DFT results

[r²SCAN-D4//ωB97X-D3(BJ)] process BBr(g) + e⁻ → B⁺(g) + Br(g) + 2e⁻ (remark: not checked against measurements): thermodynamic energy threshold E_thr at 0 K = 13.20 eV